Calculated properties

Compound & System & Functional & P–Fe bond length at the defect [Å] \\
\hline
alpha-GaN & pair made of an iron substitutional on gallium and a phosphorus substitutional on nitrogen, charge +1, C3v symmetry & PBEsol at r2SCAN's lattice & 2.122 \\